At the PBEsol level, hexagonal Pd$_{2}$Sn [P6$_{3}$/mmc] shows a ΔE$_{f}$ of -0.55 eV atom⁻¹. According to HISS, tetragonal Mg$_{3}$NbIr$_{4}$ [I4$_{1}$/amd] has a density of states within about 0.4 eV of the Fermi energy of 0.232 states/eV per atom. According to PBEsol+SOC, trigonal ZrPt$_{4}$Se$_{8}$Te$_{2}$ [P3m1] has a density of states within about 0.4 eV of the Fermi energy of 0.331 states/eV per atom. At the MACE-MPA-0 (machine-learned potential) level, monoclinic Ba$_{2}$Lu$_{2}$O$_{5}$ [C2/m] shows a Hill shear modulus of 27.13 GPa, a VRH-averaged elastic modulus E of 69.43 GPa, a Poisson's ratio (Hill) of 0.280, an isotropic aggregate V$_{P}$ of 3.536 km s⁻¹, a shear sound speed (polycrystalline) of 1.956 km s⁻¹ and a θ$_{D}$ from the mean sound velocity of 246.1 K.